SevenNet-0+D3(BJ) (machine-learned potential) gives ScYAl₂O₆ (space group I-42m) a lowest optical phonon at the zone centre (negative if imaginary) of -218.5 cm⁻¹.

PBE gives Cu₂In₅ (space group I4/mmm) (P = 8 GPa) a volume of 19.4 Å³/atom.

PET-OMat-S+D3(BJ) (machine-learned potential) gives Ba₃SrO₄ (space group Pm-3m) ([110]–[001] shear strain: +1.5%) an energy relative to the unstrained cell of 0.556 meV/atom and a shear stress of 0.559 GPa.

PBE gives Li₂GeO₃ (space group Cmc2₁) ((010)-plane biaxial strain: +1%, cell clamped out of plane) a mean electron mass of 0.53 m_e.

r2SCAN+D3(BJ) predicts that WMoS₂Se₂ (space group P-6m2) (remark: without LO-TO splitting) has a top optical phonon of 463 cm-1.

PBEsol gives FePdNi2 (space group R3m) (-3% uniaxial strain along [0001]) a net moment of 1.05 μB/atom.

PET-OMat-S (machine-learned potential) gives BiScAl2O6 (space group R3) a shear modulus (Hill average) of 89.54 GPa, a Young's modulus (Hill average) of 226.2 GPa, an elastic constant C11 of 330.6 GPa, an elastic constant C12 of 136.8 GPa, an elastic constant C13 of 72.38 GPa and an elastic constant C33 of 241.8 GPa.

PBEsol gives PtCu₅ (space group C2/m) a mean distance from the Pt site to its 12 nearest neighbours of 2.597 Å.